DFT results

r²SCAN+rVV10 gives NiAs-type vanadium phosphide a shear modulus μ of 113 GPa and a modulus of elasticity of 261 GPa.